DFT results

Task: estimate the PBEsol result for a single copper atom on the (100) face of molybdenum.
Answer: energy change on exchange with a surface atom 0.093 eV

Q: What does r²SCAN+rVV10 give for an isolated Mo adatom on Cu(100) with 25% Ag in the top layer (remark: the adatom is metastable, as it's lower once it enters or rearranges the surface; the added element's arrangement is assumed)?
A: The energy change on exchange with a surface atom is -0.228 eV.

Task: estimate the PBEsol result for a single Mo adatom on Rh(110) (remark: the adatom is metastable, as it's lower once it enters or rearranges the surface).
Answer: energy change on exchange with a surface atom -0.697 eV

Task: estimate the r²SCAN+rVV10 result for an individual Ir ad-atom on Ir(111) whose topmost layer has one in four atoms replaced by Bi (remark: the adatom is metastable, as it's lower once it enters or rearranges the surface; the added element's arrangement is assumed).
Answer: energy change on exchange with a surface atom -2.922 eV

Task: estimate the r²SCAN+rVV10 result for a single W adatom on W(110) with Mg in a quarter of its top layer (remark: the added element's arrangement is assumed).
Answer: energy change on exchange with a surface atom -2.189 eV

Q: What does r²SCAN+rVV10 give for an isolated Mo adatom on Ta(110) with 25% Zn in the top layer (remark: the added element's arrangement is assumed)?
A: The energy change on exchange with a surface atom is -1.658 eV.